Computed values

the reaction Al(dmap)Cl2* → AlCl2* + dmap* on Al/Ni-terminated NiAl(110), dmap: 1-dimethylamino-2-propoxide | rev-vdW-DF2 (remark: this method missed its lab check; DFT didn't follow the whole path) | ETS relative to the gas-phase reactant: -0.50 eV
monoclinic zirconium(IV) oxide, (C_O + Va_O) complex, charge +1, spin 1/2, on the O site with 4 Zr at a mean 2.21 Å and the O site with 3 Zr at a mean 2.09 Å, about C1 symmetry, nucleus: O with 4 Zr at 2.16 to 2.27 Å, 2.62 Å from the atom with the most spin | r²SCAN on HSE06 geometries (remark: this charge is never the stable one; in a test radical the isotropic part was over 25% off the all-electron value) | Fermi contact hyperfine coupling a_iso of ¹⁷O: -25.5 MHz | A_dip(¹⁷O) (A∥ = A_iso + 2A_dip): -9.26 MHz
RuAl in Pm-3m, step along [1-10] on the (110) surface, unreconstructed, one layer high, from the vicinal (3 3 -1) surface with terraces 8.9 Å wide, second lowest-energy edge termination in PBEsol at midway chemical potentials, whose least coordinated atom is Ru with 7 neighbours, with 0.5 fewer Al atoms per period than the crystal and its terraces would have, for the Ru atom with 13 neighbours within 3.09 Å | DFT-PBEsol | atomic shift from the bulk-truncated position perpendicular to the vicinal plane (positive toward the vacuum): 0.29 angstrom | average change from bulk in the lengths of bonds to neighboring atoms: 1.4 % | centroid of the occupied d-projected DOS with respect to EF: -2.41 eV
elementary step C2H2* + O* → CHC* + OH* on W(110) | optB88-vdW//rev-vdW-DF2 (remark: not checked against measurements) | reaction energy at infinite separation of the adsorbed species: 1.29 eV
an isolated pair of neutral Sr and Ba atoms, lowest electronic state found | scalar-relativistic r²SCAN | highest occupied molecular orbital (HOMO) energy at r = 0.8 Å: -3.09 eV | highest occupied molecular orbital (HOMO) energy at r = 0.9 Å: -3.05 eV | highest occupied molecular orbital (HOMO) energy at r = 1 Å: -3.02 eV | highest occupied molecular orbital (HOMO) energy at r = 1.1 Å: -3.14 eV | highest occupied molecular orbital (HOMO) energy at r = 1.2 Å: -3.28 eV | highest occupied molecular orbital (HOMO) energy at r = 1.3 Å: -3.09 eV
ionizing collision of an electron with a free AlBr2I molecule producing AlBrI + Br⁺ + 2e | ωB97M-V//ωB97X-D3(BJ) (remark: not checked against measurements) | thermochemical onset at 0 K: 15.84 eV
dissociation of adsorbed SiH2F2 into SiHF2* and H* on Si-terminated C54 TiSi2(111) | harmonic transition-state theory on RPBE//rev-vdW-DF2 (remark: the path may rise further; only an estimate, as no saddle converged; the reactant is unbound in this method, so this means little) | 200 °C forward rate constant, log10(k/s⁻¹): 11.6 | 300 °C forward rate constant, log10(k/s⁻¹): 11.7 | 400 °C forward rate constant, log10(k/s⁻¹): 11.8
Ru(10-11) with one Ru atom 2.3 Å below the surface replaced by Ge | BEEF-vdW on rescaled rev-vdW-DF2 geometries (remark: the same calculation in rev-vdW-DF2 missed its lab check on pure metals) | formation energy of substitutional Ge on the Ru site (referenced to the elemental solids): 0.37 eV | E_seg (vs. equivalent site 4.4 Å deep, negative when this site is preferred): 0.16 eV
cubic elemental tantalum in Im-3m, suspended (111)-oriented film, 0.67 nm in thickness,, 7 monolayers | DFT (r2SCAN) (remark: magnetic here, unlike the bulk, perhaps spuriously) | relaxed d_1,2 (top layer = 1): 0.723 angstrom | relaxed d_2,3 (top layer = 1): 0.799 angstrom | relaxed d_3,4 (top layer = 1): 1.034 angstrom
RuTi in Pm-3m, interstitial H, most stable site, H next to 2 Ru and 2 Ti, H taken from H2 gas | DFT (r2SCAN) (remark: not checked against measurements) | E_sol (no ZPE): 0.50 eV | ZPE-corrected solution energy: 0.60 eV
tetragonal SrNi2P2 in I4/mmm, cell and coordinates from the r²SCAN meta-GGA | HSE06 + Boltzmann transport with a constant relaxation time (remark: the same calculation in r2SCAN missed its lab check on Hall coefficients for a constant mean free path; a component's sign depends on the scattering that is assumed; so anisotropic that a polycrystal's value can lie far from the mean) | weak-field ordinary Hall coefficient at 295 K with the magnetic field along the a axis: 0.761 ×10⁻¹⁰ m³/C | ordinary Hall coefficient R0 in the low-field limit (T = 295 K, H ∥ c, negative for electrons): -0.473 ×10⁻¹⁰ m³/C | directionally averaged low-field Hall coefficient R0 at T = 295 K: 0.350 ×10⁻¹⁰ m³/C
cassiterite (tin(IV) oxide), B_O defect | r²SCAN with HSE06 band edges (remark: a further charge may be stable) | most positive thermodynamically stable charge state: 5 e | lowest value of q among the stable charge states: 2 e
am-In2O3, In atom (bonded to 6 O; to 5 O without the defect; 3.14 Å from the defect) at an O vacancy (charge +2; the missing O was bonded to 4 In; nearest metals In at 1.9 Å, In at 2.3 Å, In at 2.6 Å, In at 2.8 Å and In at 3.0 Å) | DFT (r2SCAN) (remark: not checked against measurements; a learned potential made the glass; without the cell's charged background, about 0.2 eV higher per unit of positive charge; with the core hole its sign may differ) | In 1s BE shift (initial state only) vs. mean In BE of the defect-free film: 0.02 eV | initial-state In 1s core-level binding energy shift relative to the same atom in the defect-free structure: -0.33 eV
the aqueous equilibrium [WO3(OH)]⁻ + H4SiO4 ⇌ [WO3(H3SiO4)]⁻ + H2O, ligand, in any protonation state: silicate | r²SCAN-D4/SMD//B3LYP-D4 with 12 explicit outer waters (remark: not checked against measurements, and ωB97M-V/SMD's mean absolute error on binding constants is 1.8 log units) | logarithm of the equilibrium constant (log_10 K) at 25 °C: 1.5
β-Si3N4(0001) termination carrying 6.0 NH2 + 6.0 NH per nm², Hf atom (in C9H17HfN2; bonded to 2 N and 5 C, and to N of the surface) of the adsorbed product of the step N-H* + HfCp(NMe2)3 → N-Hf(C5H5)(NMe2)2* + HNMe2, surface coverage 0.67 nm⁻² | r²SCAN on r²SCAN+rVV10 geometries (remark: the product may have lower forms) | ground-state Bader charge of Hf: 2.31 e | QTAIM charge of Hf in the presence of the core hole, including the hole's charge: 2.26 e | adsorbate's uptake of Bader electrons in response to core ionisation (overstates the charge transfer): 0.29
Al(CH3)2Cl* dissociation to Al(CH3)Cl* and CH3* on the Al-terminated θ-CuAl2(001) surface at a precoverage of 6.8 CH3 nm⁻², surface cell area 1.46 nm² | r²SCAN+rVV10//rev-vdW-DF2 (remark: the same calculation in rev-vdW-DF2 missed its lab check on clean surfaces' barriers; the surface itself rearranges; the layer rearranges into a higher form than its reference, and a lower one may exist) | transition-state energy relative to the adsorbed reactant: 0.95 eV | ETS relative to the gas-phase reactant: 0.33 eV